transition-state theory on ωB97M-V//r²SCAN+rVV10 predicts that the reaction RuCpEt(CO)2 → Ru(C5H5)Et(CO)* + CO (RuCpEt(CO)2 = dicarbonyl(cyclopentadienyl)(ethyl)ruthenium) at a full inhibitor layer of acetic acid (bound by AcOH + OH* → C2H3O2* + H2O; 0.7 per nm²) on methylated amorphous SiO<sub>2</sub> with 2.8 × 10¹⁴ Si-CH<sub>3</sub>/cm² and 1.4 × 10¹⁴ OH/cm² (SiOCH model) (1.45 nm² cell, gas at 10 Pa) (remark: not checked against measurements; from a constrained structure, not a true saddle; one patch of a glass that a learned potential made; the slab may have a lower form; with estimated vibrations) has a log10 of the net rate per site in s⁻¹, ignoring competing reactions (150 °C) of -18.1, a log10 of the net rate per site in s⁻¹, ignoring competing reactions (250 °C) of -15.0 and a log10 of the net rate per site in s⁻¹, ignoring competing reactions (350 °C) of -12.8.